Simulation summary

* SbS2 [C2/m, no. 12]: HSE06+D3 computed E_gap 1.64 eV
* Ba2Sr2Se3Te [I4/mmm, no. 139]: DFT (LDA) computed E_gap 1.71 eV